1. In5GaTe2Se4, sheet, +1.5% biaxial strain in its plane: PET-OMat-S (machine-learned potential) energy relative to the unstrained cell 3.071 meV/atom, mean in-plane stress, positive in tension 0.857 N/m
2. MnAu4O4 (space group I-42m), +1.5% uniaxial strain along [001]: MACE-MPA-0 (machine-learned potential) energy relative to the unstrained cell 0.444 meV/atom, uniaxial stress, positive in tension 0.609 GPa
3. SiCl3 (space group C2/m), +4.5% shear strain between [010] and [100]: rev-vdW-DF2 energy relative to the unstrained cell 1.149 meV/atom, shear stress 0.289 GPa
4. Al2Sc2YN5 (space group R3m), -3% biaxial strain in the (0001) plane, other dimensions held: PET-MAD-S 1.6+D3(BJ) (machine-learned potential) energy relative to the unstrained cell 34.81 meV/atom, mean in-plane stress, positive in tension -18.83 GPa